Calculated properties

| Formula | Space group | Case | Method | Surface energy [J/m2] |
|---|---|---|---|---|
| LaSn | Cmcm | (001) face, 13.2 Å film | SevenNet-l3i5 (machine-learned potential) | 0.58 |